DFT results

compound; symmetry; case; method; remark; result
tetragonal SrTiO3; I4/mcm; Ce on Sr's site; r2SCAN with HSE06 band edges; "further charges may be stable; By its imaginary polar vibration the perfect crystal would distort at 0 K, and these numbers are for the undistorted form"; emission FWHM at 300 K for hole capture in charge state +1 0.55 eV
magnesium scandium sulfide thiospinel; -; Sc_{i}; r2SCAN with HSE06 band edges; further charges may be stable; emission FWHM at 300 K for hole capture in charge state +2 0.32 eV
wolframite-type ScNbO4; P2/c; F on O's site, site 4g at 0.28 0.39 0.06; HSE; -; emission FWHM at 300 K for hole capture in charge state 0 0.73 eV
double perovskite calcium magnesium tungstate; -; V_{O}, Wyckoff 4e, x = 0.26, y = 0.72, z = 0.45; r2SCAN with HSE06 band edges; further charges may be stable; emission FWHM at 300 K for hole capture in charge state +1 0.70 eV
sulvanite-type copper vanadium selenide; -; vanadium interstitial; r2SCAN with HSE06 band edges; further charges may be stable; full width at half maximum of the emission band at 300 K for electron capture at charge +2 0.21 eV
La3Ba4F17; P1; La_{i}; r2SCAN with HSE06 band edges; -; emission FWHM at 300 K for hole capture in charge state +2 0.70 eV
SnZnLi2Se4; Pc; F_{Se}, Wyckoff position 2a (0.38, 0.33, 0.25); r2SCAN with HSE06 band edges; further charges may be stable; emission FWHM at 300 K for hole capture in charge state -1 0.39 eV
ordered inverse spinel zinc orthostannate; P4122; V_{Zn}, Wyckoff position 4a (0, 0.22, 0); r2SCAN with HSE06 band edges; -; full width at half maximum of the emission band at 300 K for electron capture at charge -1 0.58 eV